Calculated properties

Within r2SCAN, Zn4P6N12S in I-43m, cubic (-4.5% [111] uniaxial strain, lateral dimensions fixed) (remark: doubtful) is found to have a directionally averaged hole effective mass (harmonic mean) of 1.883 mₑ. Cu5Hg2Al in I4/mmm, tetragonal was studied in MACE-MPA-0 (machine-learned potential), where its E_form equals 0.04 eV atom⁻¹. Within WC, V2CrSi6 in C222, orthorhombic (+3% biaxial strain parallel to (100), zero out-of-plane strain) is found to have a DOS within ~0.2 eV of EF of 0.631 states/eV per atom. CsRbP2O5 in P1 was studied in r2SCAN (remark: doubtful), where its directionally averaged hole effective mass (harmonic mean) equals 5.829 mₑ. CoCuAl in I4mm, tetragonal (external pressure of 8 GPa) was studied in N12, where its volume per atom equals 11.0 A^3/atom. Within MACE-MPA-0 (machine-learned potential), Fe2Pd5 in C2/c, monoclinic is found to have a VRH shear modulus G of 51.12 GPa, a VRH-averaged elastic modulus E of 138.4 GPa, a Poisson's ratio (Hill) of 0.353, a longitudinal wave velocity of the polycrystalline aggregate of 4.665 km s⁻¹, a transverse acoustic velocity vT in polycrystalline form of 2.221 km s⁻¹ and a Debye temperature ΘD from the average sound velocity of 303.4 K. HgPb2ZnSeTe3 in Pmm2, orthorhombic was studied in B1WC, where its calculated bandgap energy equals 0.87 eV. Within r2SCAN, Mn2Pd3Ge in P-3m1 (at 6 GPa) is found to have an elastic constant C13 of 119.3 GPa, an elastic constant C33 of 294.6 GPa, an elastic constant C44 of 28.82 GPa, a maximum site-projected spin moment of 4.190 μB, a Poisson's ratio (Hill) of 0.413 and a longitudinal wave velocity of the polycrystalline aggregate of 4.781 km s⁻¹.